Computed values

amorphous TiO2 with 4.1 OH/nm², reaction O-H* + RuO4 → O-RuO3(OH)*, A = 1.46 nm² per cell
functional: r2SCAN+rVV10
remark: one patch of a glass that a learned potential made
Bader charge of the reacting H atom at the transition state: 0.62 e
Bader charge of the reacting Ru atom at the transition state: 2.44 e

gaseous WOCl4(AsH3), name: (arsine)tetrachlorooxotungsten
functional: binary-encounter-Bethe (BEB) theory on Hartree-Fock orbitals with an ωB97M-V threshold
remark: not checked against measurements; Hartree-Fock's electronic state may differ from DFT's
total electron-impact ionization cross section at 100 eV: 20.5 Å²
total electron-impact ionization cross section at 200 eV: 16.2 Å²
total electron-impact ionization cross section at 500 eV: 9.42 Å²
total electron-impact ionization cross section at 1000 eV: 5.69 Å²

antiparallel bilayer of MoS2 sliding from AbA BaB to AbA CbC stacking, stacking listed bottom to top, anions in uppercase
functional: optB86b-vdW
remark: not checked against measurements
lattice parameter fixed to that of the isolated monolayer: 3.161 Å

single Cu adatom on 1L-MoSe2
functional: transition-state theory on rev-vdW-DF2 with r2SCAN+rVV10's prefactor
remark: the same calculation in r2SCAN+rVV10 missed its lab check on barriers
surface-diffusion hop rate per path, lowest-barrier direction, 25 °C: 1.8e+09 s⁻¹
surface-diffusion hop rate per path, lowest-barrier direction, 100 °C: 8.8e+09 s⁻¹
surface-diffusion hop rate per path, lowest-barrier direction, 250 °C: 5.5e+10 s⁻¹
surface-diffusion hop rate per path, lowest-barrier direction, 400 °C: 1.5e+11 s⁻¹

a-WO3 (4.1 OH/nm², model of W native oxide) vs. a-SiO2 (4.1 OH/nm²), initial uptake of tricarbonyl(trimethylenemethane)ruthenium with no inhibitor, gas-phase precursor at a pressure of 10 Pa
functional: transition-state theory on optB88-vdW//r2SCAN+rVV10 (no better than guessing on published processes)
remark: r2SCAN+rVV10 missed its lab check on sticking probabilities; first steps on ideal surfaces, not a film's selectivity; one patch of a glass that a learned potential made; the limits are for a further step that takes 1 s or no time; the reference surface relaxed to a lower form; the slab has a lower form; this approach missed its lab check on selectivity
lower bound on log₁₀(r_W,ox/r_SiO2) for oxidized W at 250 °C: -3.0
lower bound on log₁₀(r_W,ox/r_SiO2) for oxidized W at 350 °C: -4.5
upper bound on log10(rox-W/r_SiO2) at 250 °C: 1.1
upper bound on log10(rox-W/r_SiO2) at 350 °C: 3.2

a single Ru adatom on Ru(0001) under 1.5% of biaxial compression
functional: RPBE
remark: the same calculation in r2SCAN+rVV10 missed its lab check on metal adatoms; functionals disagree on its spin
Ead, free-atom reference (negative for exothermic adsorption): -4.670 eV

bare Mo(110), MoCl5 adsorbed on a full inhibitor layer of CF3COOH (bound by CF3COOH → C2OF3* + O* + ½ H2; 3.9 per nm²), 1.54 nm² cell
functional: transition-state theory on r2SCAN+rVV10
remark: not checked against measurements; with estimated vibrations
Arrhenius activation energy of molecular desorption at 400 °C: 0.57 eV
log10(A_des / s⁻¹) for molecular desorption at 400 °C: 16.8
log10 k_des (k_des in s⁻¹) for desorption of the intact molecule at 250 °C: 11.3
log10 k_des (k_des in s⁻¹) for desorption of the intact molecule at 400 °C: 12.6

Ti-doped zinc-blende Al0.67Sc0.33N (12.5% of cation sites) with 4.17% compensating cation vacancies, unstressed, disorder represented by a single Al24Sc16Ti6N48 quasirandom cell
functional: r2SCAN+rVV10
volume per cation site: 23.92 Å^3

marcasite-type copper diselenide, at the r2SCAN equilibrium geometry, lattice constants ordered c < a < b
functional: LAK + Boltzmann transport with a constant mean free path
remark: the same calculation in r2SCAN missed its lab check
ordinary Hall effect (OHE) coefficient in a weak a-axis magnetic field at 295 K (negative for electrons): 1.18 ×10⁻¹⁰ m³/C
ordinary RH (B ∥ b, B → 0, 295 K): 1.85 ×10⁻¹⁰ m³/C
ordinary Hall resistivity per unit field ρH/B at 295 K for weak B along c (negative for electron-like conduction): 3.33 ×10⁻¹⁰ m³/C
direction-averaged ordinary low-field Hall coefficient RH at 295 K (negative for electrons): 2.12 ×10⁻¹⁰ m³/C

2H-tungsten diselenide, Cl_Se-Cl_Se associate, 2H polytype, at the measured lattice, charge 0, atom: Cl with 3 W at 2.52 to 2.53 Å and 6 Se at 3.24 to 3.25 Å, part of the defect
functional: r2SCAN meta-GGA
Cl Bader charge q (ground state): -0.54 e

amorphous HfO2 with 6.7 OH/nm², reaction OH* + PhPO3H2 → C6H6O3P* + H2O (with further changes of bonds; PhPO3H2 = phenylphosphonic acid), A = 1.19 nm², P = 10 Pa
functional: transition-state theory on rev-vdW-DF2//r2SCAN+rVV10
remark: this method missed its lab check on sticking probabilities; one patch of a glass that a learned potential made; other bonds change too; with estimated vibrations
log10 of the net turnover frequency in s⁻¹ at 150 °C, neglecting competing reactions: 4.3
log10 of the net turnover frequency in s⁻¹ at 250 °C, neglecting competing reactions: 4.3
log10 of the net turnover frequency in s⁻¹ at 350 °C, neglecting competing reactions: 4.2
log10 of the net turnover frequency in s⁻¹ at 450 °C, neglecting competing reactions: 4.2

gas-phase dissociation SiCpMe2⁻ → SiCpMe + CH3⁻
functional: ωB97M-V//ωB97X-D3(BJ)
remark: not checked against measurements
fragmentation energy at 0 K: 3.29 eV

CH2C(ads) → CH2(ads) + C(ads) on Pt(111)
functional: r2SCAN+rVV10//rev-vdW-DF2
remark: not checked against measurements
ΔE_rxn (species adsorbed separately): 0.53 eV

Br_N in free-standing monolayer h-BN
functional: rev-vdW-DF2
remark: the conduction band edge is a weakly bound state; such values missed their lab check
(+2/+1) double donor level below the conduction band: 5.42 eV
(+1/0) donor level below the conduction band: 4.84 eV
(0/-1) acceptor level below the conduction band: -0.03 eV

oxygen vacancy in amorphous mixed Ga–Zn oxide, metal ratio Ga:Zn = 5:1, number of atoms: 174, sample index: 1
functional: HSE06 (relaxed in HSE06) + transition-state theory with r2SCAN prefactors
remark: a learned potential made the glass; not checked against measurements; corrected for the glass's own relaxation; a lower path may be missing
log10 of the defect diffusion coefficient in cm²/s at 100 °C, with the Fermi level at the CBM and trapping at charge 0: -34.8
log10 of the defect diffusion coefficient in cm²/s at 200 °C, with the Fermi level at the CBM and trapping at charge 0: -27.7
log10 of the defect diffusion coefficient in cm²/s at 300 °C, with the Fermi level at the CBM and trapping at charge 0: -23.1
log10 of the defect diffusion coefficient in cm²/s at 400 °C, with the Fermi level at the CBM and trapping at charge 0: -19.9

reaction cyclo[CH(O)CHCHCHCH]* → (Cp)* + O* on Rh(111) precovered with 9.9 O per nm², in-plane cell area 1.01 nm²
functional: rev-vdW-DF2
remark: this method missed its lab check on clean surfaces' barriers; the layer rearranges into a higher form than its reference, and a lower one may exist; the search may have missed a lower arrangement of the layer
reaction barrier measured from the adsorbed reactant: 1.23 eV
reverse Ea relative to isolated adsorbed products: 1.45 eV
transition-state destabilisation relative to the clean surface, both energies referenced to the gas (positive = less stable): 2.64 eV

the gas-phase dissociation SbH(NHMe)2 → Sb(NHMe)2 + H
functional: ωB97M-V//ωB97X-D3(BJ)
remark: not checked against measurements
bond cleavage energy at 0 K: 2.74 eV

the gas-phase reaction GeCl4 + H2O → GeCl3(OH) + HCl
functional: ωB97M-V//PBE0-D3(BJ)
remark: not checked against measurements; the barrier from the reactants' complex may be much higher
enthalpy of activation, ΔH‡, at T = 298 K for a single step, with separated reactants as the zero of enthalpy: 91.4 kJ/mol
ΔG‡ (298 K, 1 bar), one step, relative to separated reactants: 132 kJ/mol
ΔG‡ (500 K, 1 bar), one step, relative to separated reactants: 160 kJ/mol
ΔG‡ (700 K, 1 bar), one step, relative to separated reactants: 187 kJ/mol

amorphous mixed oxide of indium, gallium and zinc in the atomic proportions 3:1:1, Ga atom (with a share of the trapped electrons; neighbours O at 1.92, 1.94 and 2.04 Å; nearest metal In at 2.76 Å; 1.43 Å from the defect) at an O vacancy holding one H (charge -1; as H on metal; the missing O was bonded to 3 In and 1 Ga; nearest metals Ga at 1.4 Å, In at 2.0 Å, In at 2.5 Å, In at 3.6 Å and Ga at 3.9 Å)
functional: r2SCAN meta-GGA
remark: a learned potential made the glass; metals trap two of the electrons, and in HSE06 such forms are almost never as stable as charge +1
Δns in the atomic sphere relative to the same atom without the defect: 0.14

monolayer of SnSe2 stacked on an identically oriented HfSe2 monolayer in the AbC AbC arrangement, sites labeled bottom to top, uppercase for anions and lowercase for cations, strained to the same lattice parameter
functional: HSE06 on r2SCAN+rVV10 geometries
remark: not checked against measurements
calculated energy gap: 1.17 eV

Si(100) 2×1 with both atoms of every dimer bearing one H, etch step (*O)(*Si)(*SiH)SiH + F2(g) → (*O)(*Si)SiHF + *SiHF (F2 breaking the Si-Si dimer bond; O inserted in one of its back bonds), surface area of 1.18 nm² per cell
functional: ωB97M-V//r2SCAN+rVV10 with a CCSD(T) cluster correction
remark: not checked against measurements
reaction energy from the separated reactants to the product: -8.49 eV

SiGe (F-43m) with N on 3.7% of the Si sites (8.7×10²⁰ cm⁻³), ordered alloy, periodic array of neutral dopants, at the undoped r2SCAN lattice, no spin-orbit coupling
functional: r2SCAN meta-GGA
remark: not checked against measurements
calculated shift in bandgap energy from the undoped to the doped crystal (host-like band edges): 0.034 eV

NMe3 adsorbed on bare NiAl(110), adsorbed as the whole molecule, 1.08 per square nanometre
functional: r2SCAN+rVV10
net charge of the adsorbed species by Bader partitioning: -0.09 e
change in work function on adsorption (ΔΦ): -1.32 eV

N vacancy near the interface of Si3N4 on polar GaN surfaces, Ga-face (0001) GaN/a-Si3N4 interface 1, site 1.2 Å into the Si3N4, bonded to 1 Ga + 2 Si
functional: HSE06 hybrid DFT
remark: one site in one model
integrated spin density in charge state +1: 0.00 μ_B
shortest Si-Ga distance across the vacancy in charge state +1: 2.87 Å

SrPdTl2 (space group Cmcm), r2SCAN-relaxed structure, a < c < b
functional: r2SCAN+SOC
ρ₀λ product along a (constant mean free path approximation): 13.8 ×10⁻¹⁶ Ω m²
ρ₀λ product along b (constant mean free path approximation): 26.6 ×10⁻¹⁶ Ω m²
ρ₀λ product along c (constant mean free path approximation): 23.4 ×10⁻¹⁶ Ω m²
ρλ product (constant mean free path, from the direction-averaged conductivity): 19.6 ×10⁻¹⁶ Ω m²

the gas-phase oxidative addition PtCl2(CO)2 + H2 → PtH2Cl2(CO)2
functional: ωB97X-D3(BJ)
entropy change of the reaction at 298 K and 1 bar: -107.3 J/(mol K)
change in zero-point energy on reaction: 17.6 kJ/mol

the aqueous equilibrium [Hf(OH)(H2O)7]³⁺ ⇌ [Hf(OH)2(H2O)6]²⁺ + H⁺
functional: PBE0-D3(BJ)/SMD//B3LYP-D4 with 12 explicit outer waters
remark: the same calculation in ωB97M-V/SMD missed its lab check; the method's mean absolute error on like measurements is 2.2 log units
pK_a at 25 °C: 0.6

TiAl (space group P4/mmm), S trapped at a vacancy of Al
functional: PBEsol on rescaled r2SCAN geometries
remark: not checked against measurements; run without spin, though r2SCAN would give the crystal moments
log₁₀ cv for 50% S trapping at 100 °C (cv in vacancies per host atom): -42.5
log₁₀ cv for 50% S trapping at 400 °C (cv in vacancies per host atom): -24.4
log₁₀ cv for 50% S trapping at 800 °C (cv in vacancies per host atom): -16.0

Al-for-Hf substitution in a metal-insulator-metal structure of monoclinic HfO2(010) with W(110) contacts and 5.6 nm⁻² of excess O, in m-HfO2, 3.0 Å from the outermost atomic plane of the electrode at interface 1, coordinated by 6 O, 9.4×10¹³ cm⁻²
functional: r2SCAN meta-GGA
remark: one site in one model; not checked against measurements
formation energy at the Fermi level of the electrode, with fcc Al and hcp Hf as reservoirs: 1.83 eV

amorphous mixed oxide of indium, gallium and zinc in the atomic proportions 1:2:1, O atom (neighbours Ga at 1.86 Å (which has 4 O), In at 2.13 Å (5 O), In at 2.23 Å (5 O), In at 2.31 Å (6 O); 2.62 Å from the defect) at an O vacancy (charge +2; the missing O was bonded to 1 In and 2 Ga; nearest metals Ga at 2.0 Å, In at 2.4 Å, Ga at 2.6 Å, Zn at 2.6 Å and In at 3.2 Å)
functional: r2SCAN ΔSCF
remark: not checked against measurements; a learned potential made the glass; includes a lasting rearrangement of the glass; without the cell's charged background, about 0.2 eV higher per unit of positive charge
O 1s core-level shift (CLS) from the mean O binding energy in the pristine film: 0.21 eV

titanium monosilicide (space group Pnma), 0.2 at.% Si-rich
functional: PBEsol + transition-state theory with r2SCAN vibrations
remark: the same calculation in r2SCAN missed its lab check on diffusion in compounds; leaves out a mechanism that could be faster; a lower path may exist
local Arrhenius slope −kB ∂ln D/∂(1/T) at 300 °C for net-transport, non-tracer D of whole formula units along a: 3.88 eV
base-10 logarithm of the formula-unit diffusion coefficient for net, non-tracer transport parallel to a, in cm²/s, at 100 °C: -55.7
base-10 logarithm of the formula-unit diffusion coefficient for net, non-tracer transport parallel to a, in cm²/s, at 300 °C: -37.5
base-10 logarithm of the formula-unit diffusion coefficient for net, non-tracer transport parallel to a, in cm²/s, at 400 °C: -32.4

amorphous mixed oxide of indium, gallium and zinc in the atomic proportions 4:2:3, nearest metal to an H on metal at an O vacancy holding one H (charge -1; with two electrons trapped on metals)
functional: HSE06 ΔSCF on r2SCAN geometries
remark: not checked against measurements; a learned potential made the glass; some sites may ionize in a larger cell; some sites include a lasting rearrangement of the glass; most sites are probably less stable than at charge +1
1σ of the Ga 2p CLS (N = 5 sites with Ga as that atom): 0.13 eV